scheelite-type HfGeO4(001) covered by scheelite-type ZrGeO4(001) by r2SCAN+rVV10 => ideal work of separation 2.83 J m-2, shortest interfacial contact distance 2.25 angstrom, interface dipole potential step ΔV -0.180 eV
bcc W(100) covered by trigonal Ta2C(0001), coincidence cell 3 by r2SCAN+rVV10 => ideal work of separation 5.75 J m-2, shortest interfacial contact distance 2.61 angstrom, contact potential 0.828 eV
zircon-type ZrSiO4(110) covered by orthorhombic NdRhO3(011) by r2SCAN+rVV10 => ideal work of separation 1.86 J m-2, shortest interfacial contact distance 1.98 angstrom, interface dipole potential step ΔV -1.11 eV
rhombohedral SrZrN2(10-14) on top of tetragonal LaCuOS(101) by r2SCAN+rVV10 with HSE06 band edges => valence-band offset (SrZrN2 minus LaCuOS) 0.169 eV, conduction-band offset (SrZrN2 minus LaCuOS) -1.54 eV
rhombohedral RbLaS2(10-14) on top of half-Heusler ZrCoBi(100), coincidence cell 2 by r2SCAN+rVV10 with HSE06 band edges => valence-band offset (RbLaS2 minus ZrCoBi) -2.30 eV, conduction-band offset (RbLaS2 minus ZrCoBi) -0.167 eV
Pm-3m NbO(100) on Fm-3m VN(100) by r2SCAN+rVV10 => ideal work of separation 4.13 J m-2, shortest interfacial contact distance 2.07 angstrom, contact potential -0.783 eV
IrTi on amorphous Al2O3 by r²SCAN (remark: a learned potential made the glass; this method failed a lab check: effective work function on HfO₂) => EWF 4.02 eV
Fe5CoGa2 [R3m, #160] by r²SCAN => enthalpy of formation -0.10 eV per atom
Pm-3m TaIr3(110) on P-4m2 AlGaAs2(100) [zincblende (110)] by r2SCAN+rVV10 => shortest interfacial contact distance 2.31 angstrom, interface dipole potential step ΔV -0.0340 eV
orthorhombic BiVO4(010) on top of orthorhombic K2S3(010) by r2SCAN+rVV10 with HSE06 band edges => valence-band offset (BiVO4 minus K2S3) -2.37 eV, conduction-band offset (BiVO4 minus K2S3) -1.19 eV
cubic GaSb(110) covered by cuprite Cu2O(110) by r2SCAN+rVV10 => ideal work of separation 1.13 J m-2, shortest interfacial contact distance 1.98 angstrom, interface dipole potential step ΔV -0.396 eV
monolayer α-In2Se3 (tetrahedral In down) on Tl(0001) by r2SCAN+rVV10 => work of adhesion W_adh for rigid separation 0.377 J m-2, monolayer–substrate separation 3.19 angstrom, work function Φ of the contact 3.60 eV, vacuum level with the sheet relative to that without it 1.78 eV
hexagonal LaZn5(11-21) covered by rhombohedral Ni3C(01-12) by r2SCAN+rVV10 => ideal work of separation 3.71 J m-2, shortest interfacial contact distance 2.41 angstrom, contact potential 0.683 eV
Pa-3 MgTe2(110) on P-3m1 Er2O2Se(0001) by r2SCAN+rVV10 => ideal work of separation 0.368 J m-2, shortest interfacial contact distance 2.37 angstrom, interface dipole potential step ΔV 0.371 eV
I41/amd ThSiO4(100) on Pmn21 Cu2ZnSiS4(010) by r2SCAN+rVV10 with HSE06 band edges => valence-band offset (ThSiO4 minus Cu2ZnSiS4) -2.89 eV, conduction-band offset (ThSiO4 minus Cu2ZnSiS4) 1.21 eV
PrRh2Si2 [I4/mmm], (103) surface by r²SCAN => E_vac − EF 3.87 eV